Computed values

[TASK] an O vacancy with added 2 F near the interface of nitrided SiO2 on the polar faces of 4H-SiC, 0.6 Å into the amorphous SiO2 from interface 2, the C face, (000-1), of 4H-SiC against nitrided SiO2 (remark: one site in one model; shallow levels aren't counted; its rebonding leaves an atom further out short of a bond; its depth differs with its charge): stable charge with the Fermi level at the CBM of 4H-SiC = -2 e